monoclinic HfO2 in P21/c, Cu on Hf's site, net spin 1 μB at charge 0 and 2 μB at charge -1, in a metastable form at charge 0 by HSE06 (remark: the same atoms are lower as another defect; may be a broken-symmetry spin state; the spin is unsure; such values missed their lab check) → effective phonon energy ħΩ in charge state 0, along the 0/-1 configuration coordinate 27 meV, E_rel (q = -1, from the q = 0 geometry) 1.17 eV, S_HR in charge state -1, from the geometry of charge state 0 32, effective phonon energy ħΩ in charge state -1, along the 0/-1 configuration coordinate 31 meV, luminescence band width at 0 K for capture of an electron by the defect with charge 0 0.53 eV